PBEsol ΔSCF on r2SCAN+rVV10 geometries predicts that a C atom (bonded to 3 H and C; one of 3 alike) of intact adsorbed tBuCOOH on bare Ru(0001) (coverage 0.99 per nm²) (remark: not checked against measurements; the hole is probably overscreened in this small cell; a charge-transfer final state, so the main line may lie higher) has a core-level C 1s binding-energy shift (relative to C bonded to 3 H and C in gaseous tBuCOOH, a mean over 3 such atoms, after adding the adsorbate-free surface's work function) of 0.06 eV.

r2SCAN ΔSCF on r2SCAN+rVV10 geometries gives a C atom (bonded to 2 O and C, and to Co of the surface) of intact adsorbed CF3COOH on bare Co(0001) (coverage 1.19 per nm²) (remark: not checked against measurements) an E_B(C 1s) + Φ(adsorbate-free surface) − E_B(C 1s, C bonded to 2 O and C in CF₃COOH gas) of -5.05 eV, a carbon 1s binding energy shift excluding final-state relaxation (measured from C with 2 O and one C as bonded neighbours in CF₃COOH vapour, aligned to the vacuum level by adding the adsorbate-free work function) of -0.67 eV and a final-state contribution ΔE_final to the C 1s BE shift from C bonded to 2 O and C in gaseous CF₃COOH (vacuum-referenced by adding the adsorbate-free surface's work function) of -4.38 eV.

PBEsol ΔSCF on r2SCAN+rVV10 geometries gives a C atom (in CO; bonded to O, and to 3 Rh of the surface; one of 2 alike) of reacted dicobalt hexacarbonyl tert-butylacetylene (split into C10H10Co2O4 (on Rh) and 2 × CO (on Rh)) on Rh(111) (clean surface) (adsorbed at a surface density of 1.01 × 10¹⁴ per cm²) (remark: not checked against measurements; other products may be lower) a core-level C 1s binding-energy shift (relative to C bonded to O and Co in gaseous CCTBA, a mean over 6 such atoms, after adding the adsorbate-free surface's work function) of -2.55 eV.

r2SCAN ΔSCF on r2SCAN+rVV10 geometries gives a C atom (bonded to 2 F and C, and to Ge of the surface; C-F 1.36 to 1.37 Å, C-C 1.50 Å, C-surface Ge 2.03 Å) of intact adsorbed hexafluorobutadiene on clean Ge(100)-p(2×2) with buckled dimers (adsorbed at a surface density of 0.78 × 10¹⁴ per cm²) (remark: not checked against measurements) a ΔE_B(C 1s) relative to C coordinated by 2 F and one C in C₄F₆ gas of -2.63 eV, a C 1s chemical shift in the initial-state approximation, referenced to carbon bonded to 2 F and one C in the free C₄F₆ molecule of -0.40 eV and a final-state contribution to the C 1s core-level shift relative to C bonded to 2 F and C in gas-phase C₄F₆ of -2.23 eV.

PBEsol ΔSCF on r2SCAN+rVV10 geometries predicts that a C atom (in a molecule with no bond to the surface; bonded to 3 H and Si; one of 3 alike) of intact adsorbed SiMe3(NMe2) on a-SiO₂ (4.1 OH/nm²) (adsorbed at a surface density of 0.69 × 10¹⁴ per cm²) (remark: not checked against measurements; one small patch, and a learned potential made the glass; the surface is metastable, as it has a lower form) has a shift in carbon 1s binding energy from its value for C bonded to 3 H and one Si in N,N-dimethyltrimethylsilylamine vapour of -0.30 eV.

r2SCAN ΔSCF on HSE06 geometries predicts that a C atom (bonded to 3 Si at 1.80 to 1.85 Å; 1.6 Å from the defect's centre; 0.9 Å into the 4H-SiC from the interface at the C face (000-1) of 4H-SiC) at interstitial H (charge -1; 0.5 Å into the amorphous SiO2 from the interface at the C face (000-1) of 4H-SiC) in a stack of nitrided SiO2 on the polar faces of 4H-SiC (remark: atoms' shifts narrowly missed their lab check; one small model of the interface; its carriers may lie in a trap of the stack's own; the H stays a proton, with its electrons on the stack's own atoms) has a C 1s core-level shift relative to the mean binding energy inside defect-free 4H-SiC of -1.44 eV.

PBEsol ΔSCF on r2SCAN+rVV10 geometries gives a C atom (bonded to 3 H and N) of intact adsorbed MeNH2 on bare TiN(100) (coverage 0.86 per nm²) (remark: not checked against measurements) a core-level C 1s binding-energy shift (relative to C bonded to 3 H and N in gaseous MeNH2, after adding the adsorbate-free surface's work function) of -1.62 eV.

r2SCAN ΔSCF on r2SCAN+rVV10 geometries predicts that a C atom (bonded to 2 H, N and C) of intact adsorbed (3-aminopropyl)triethoxysilane on a-Al₂O₃ (7.2 OH/nm²) (adsorbed at a surface density of 0.45 × 10¹⁴ per cm²) (remark: not checked against measurements; one small patch, and a learned potential made the glass; the surface is metastable, as it has a lower form) has a core-level C 1s binding-energy shift (relative to C bonded to 2 H, N and C in gaseous APTES) of 0.30 eV, an initial-state part of the C 1s shift (relative to C bonded to 2 H, N and C in gaseous APTES) of 1.09 eV and a final-state (screening) part of the C 1s shift (relative to C bonded to 2 H, N and C in gaseous APTES) of -0.79 eV.

r2SCAN ΔSCF on r2SCAN+rVV10 geometries predicts that a C atom (in C12H30HfN3; bonded to 3 H and C; one of 6 alike) of reacted Hf(NEt2)4 (split into C12H30HfN3 (on O) and C4H10N (on Mo)) on Mo(110) surface with a 1/2 ML (2×1) oxygen overlayer in threefold sites (adsorbed at a surface density of 0.55 × 10¹⁴ per cm²) (remark: not checked against measurements; other products may be lower) has a core-level C 1s binding-energy shift (relative to C bonded to 3 H and C in gaseous Hf(NEt2)4, after adding the adsorbate-free surface's work function) of -0.37 eV, an initial-state part of the C 1s shift (relative to C bonded to 3 H and C in gaseous Hf(NEt2)4, after adding the adsorbate-free surface's work function) of 1.11 eV and a final-state (screening) part of the C 1s shift (relative to C bonded to 3 H and C in gaseous Hf(NEt2)4, after adding the adsorbate-free surface's work function) of -1.48 eV.

r2SCAN ΔSCF on r2SCAN+rVV10 geometries gives a C atom (bonded to 3 H and C; one of 2 alike) of intact adsorbed SiH3(NEt2) on hydroxylated monoclinic HfO₂(-111) surface (2.3 terminal OH/nm², 2.3 bridging OH/nm²) (adsorbed at a surface density of 0.76 × 10¹⁴ per cm²) (remark: not checked against measurements) a core-level C 1s binding-energy shift (relative to C bonded to 3 H and C in gaseous SiH3(NEt2)) of -0.97 eV, an initial-state part of the C 1s shift (relative to C bonded to 3 H and C in gaseous SiH3(NEt2)) of 0.02 eV and a final-state (screening) part of the C 1s shift (relative to C bonded to 3 H and C in gaseous SiH3(NEt2)) of -0.99 eV.

r2SCAN ΔSCF on r2SCAN+rVV10 geometries predicts that a C atom (bonded to 3 H and C; one of 6 alike) of intact adsorbed Ti(OiPr)4 on bare C54-TiSi2(001) (coverage 0.64 per nm²) (remark: not checked against measurements; the thin slab distorts; the surface is metastable, as it has a lower form; the hole is probably overscreened in this small cell; a charge-transfer final state, so the main line may lie higher) has a core-level C 1s binding-energy shift (relative to C bonded to 3 H and C in gaseous Ti(OiPr)4, after adding the adsorbate-free surface's work function) of -1.06 eV and a final-state (screening) part of the C 1s shift (relative to C bonded to 3 H and C in gaseous Ti(OiPr)4, after adding the adsorbate-free surface's work function) of -1.44 eV.

all-electron r2SCAN ΔSCF on r2SCAN+rVV10 geometries gives a C atom (bonded to 2 H, O and C; one of 2 alike) of gaseous diethyl ether (Et2O) (in the isolated-molecule limit) a ΔBE(C 1s) vs. gas-phase CH₄ (reference C bonded to 4 H) of 1.13 eV.